{"compound": "As3SSc4", "space_group": "No. 65", "system": "face: (2 0 1)", "method": "r2SCAN meta-GGA", "surface energy γ of the (201) face with its energetically favored termination [J m-2]": 0.68, "(201) work function for the energetically most favorable termination [eV]": 3.67}
{"compound": "B20 PtAl", "space_group": "P213", "system": "face: (2 0 1)", "method": "r2SCAN meta-GGA", "surface energy γ of the (201) face with its energetically favored termination [J m-2]": 1.79}